Simulation summary

Compound, Case, Method, Remark, Calculated band gap (counting any defect levels) [eV]
"AlN with 16.7% cation-site B doping in the layered-hexagonal (h-BN-type) phase, layers held planar", "film constrained in plane to the (0001) net of the wurtzite phase, equibiaxial strain -1%, alloy modeled by one Al40B8N48 SQS", r²SCAN+rVV10, the same calculation in HSE06 missed its lab check, 3.76
"P42/nmc HfO2 containing 6.25 cation% Gd, 3.12 cation% Si and compensating vacancies on 1.56% of O sites", "zero pressure, one Hf29Gd2SiO63 SQS", HSE06 on r²SCAN+rVV10 geometries, "not checked against measurements; the tetragonal cell is distorted, and is tetragonal only on average; 4f levels left out", 6.00
"monoclinic ZrO2 (P21/c) alloyed with Gd and Nb at 3.12% and 3.12% of the metal sites, respectively", "zero pressure, one Zr30GdNbO64 SQS", r²SCAN+rVV10, not checked against measurements; 4f levels left out, 3.53
"(La, F)-codoped Pbcn HfO2 with 6.25% of the cations replaced by La and 3.12% of the anions by F", "zero pressure, one Hf30La2O62F2 SQS", HSE06 on r²SCAN+rVV10 geometries, not checked against measurements, 6.50